HgPbS2 (P-4m2), at 2 GPa
functional: DFT-LDA
remark: without LO-TO splitting
highest zone-center phonon: 272 cm⁻¹

HfSiC$_2$ (P6$_3$mc, No. 186)
functional: r²SCAN
remark: without LO-TO splitting
highest zone-center phonon: 860 cm⁻¹

SrCa$_5$O$_6$ (C2/m, No. 12), -1.5% biaxial (001) strain at constant perpendicular cell length
functional: GGA-PBEsol
remark: without LO-TO splitting
highest zone-center phonon: 486 cm⁻¹

Pb4GeS3Se2 (I4mm)
functional: PET-OMAD-S (machine-learned potential)
remark: without LO-TO splitting
highest zone-center phonon: 219 cm⁻¹

Mg2HgZn2Se5 (R3m), +2% uniaxial strain along [11-20]
functional: HSE
remark: without LO-TO splitting
highest zone-center phonon: 319 cm⁻¹

SrCuPb (I4$_1$md, No. 109)
functional: HSE
remark: without LO-TO splitting
highest zone-center phonon: 164 cm⁻¹

Pb4GeS4Se (R3m), on the lattice of Pb4SnS4Se
functional: GGA-PBEsol
remark: without LO-TO splitting
highest zone-center phonon: 227 cm⁻¹

Rb$_2$CaMgAs$_2$ (P$\bar{4}$m2, No. 115)
functional: r²SCAN
remark: without LO-TO splitting
highest zone-center phonon: 252 cm⁻¹

Mg$_3$ZnSe$_4$ (P$\bar{4}$3m, No. 215)
functional: GGA-PBEsol
remark: without LO-TO splitting
highest zone-center phonon: 305 cm⁻¹

CuHf$_2$As$_3$ (P$\bar{4}$m2, No. 115), fixed CuHf$_2$Sb$_3$ cell
functional: PET-OMat-S (machine-learned potential)
remark: without LO-TO splitting
highest zone-center phonon: 136 cm⁻¹

EuAgSF (P4/nmm, No. 129)
functional: GGA-PBEsol
remark: without LO-TO splitting
highest zone-center phonon: 294 cm⁻¹

HfTiSi (P4/nmm, No. 129), +1.6% strain applied along the [110] axis
functional: HISS
remark: without LO-TO splitting
highest zone-center phonon: 374 cm⁻¹